| Crystal | Space group | System | Method | Remark | Result |
|---|---|---|---|---|---|
| 1T-vanadium disulfide | P-3m1 | - | r2SCAN+D3(BJ) | - | electronic DOS in a window of about ±0.4 eV centered on the Fermi energy 0.577 states/eV per atom; near-EF spin polarization 67.78 %; highest spin magnetic moment among all atomic sites 1.168 μB |
| Ca6Mg2O | Fm-3m | Cl substituting for O, 1 in 4 | MS0 | - | electronic DOS in a window of about ±0.4 eV centered on the Fermi energy 0.621 states/eV per atom |
| WMoRu₄Ir₂ | Amm2 | neutral ruthenium monovacancy (site 2 of 3), periodic cell with 32 atoms | r2SCAN | - | electronic DOS in a window of about ±0.4 eV centered on the Fermi energy 0.686 states/eV per atom |
| Ti₃CoAl₈ | P2/m | neutral aluminum monovacancy (site 4 of 5), periodic cell with 24 atoms | HISS | - | electronic DOS in a window of about ±0.4 eV centered on the Fermi energy 0.373 states/eV per atom |
| Ta₁₂MoW₅ | P-1 | two solute atoms near each other | HSE03 | - | electronic DOS in a window of about ±0.4 eV centered on the Fermi energy 0.845 states/eV per atom |
| Ca₅Mg | P-62m | neutral calcium monovacancy (next to 9 Ca and 3 Mg), periodic cell with 36 atoms | r2SCAN | - | electronic DOS in a window of about ±0.4 eV centered on the Fermi energy 1.019 states/eV per atom |
| rock-salt InP | Fm-3m | N substituting for P, 1 in 16 | BLYP | - | electronic DOS in a window of about ±0.4 eV centered on the Fermi energy 0.449 states/eV per atom |
| Y₈BiTe₄Se₃ | R-3m | - | r2SCAN+D3(BJ)-ATM | - | electronic DOS in a window of about ±0.4 eV centered on the Fermi energy 0.452 states/eV per atom |
| Ba2In3Ga4Sn | C222 | Li substituting for Ga (site 2 of 3), 1 in 12 | PBEsol | - | electronic DOS in a window of about ±0.4 eV centered on the Fermi energy 0.325 states/eV per atom |
| NiAs-type aluminum phosphide(11-20) | - | d_slab = 7.2 Å | OFR2 | - | electronic DOS in a window of about ±0.4 eV centered on the Fermi energy 0.256 states/eV per atom |
| CaPtSiGe2 | I4mm | Sc substituting for Ca, 1 in 5 | r2SCAN | - | electronic DOS in a window of about ±0.4 eV centered on the Fermi energy 0.293 states/eV per atom |
| Y2Co3Ge | R-3m | neutral Co-on-Y antisite, 24-atom cell | r2SCAN | doubtful: the cells may be in different spin or electronic states, so their differences needn't come from the stated change | electronic DOS in a window of about ±0.4 eV centered on the Fermi energy 0.697 states/eV per atom |
| BaMnNiP₂ | I-4m2 | - | r2SCAN | - | electronic DOS in a window of about ±0.4 eV centered on the Fermi energy 0.518 states/eV per atom |
| BaLaSb | I4/mmm | - | HSE06 | - | electronic DOS in a window of about ±0.4 eV centered on the Fermi energy 0.885 states/eV per atom |
| Zr₂Sn | Pnma | - | HISS | - | electronic DOS in a window of about ±0.4 eV centered on the Fermi energy 0.605 states/eV per atom |
| Nb₂WMoSe₈ | P3m1 | chromium atom occupying a niobium lattice site (site 1 of 2), 1 of 8 replaced | rVV10 | - | electronic DOS in a window of about ±0.4 eV centered on the Fermi energy 0.355 states/eV per atom; near-EF spin polarization -12.80 %; highest spin magnetic moment among all atomic sites 2.000 μB |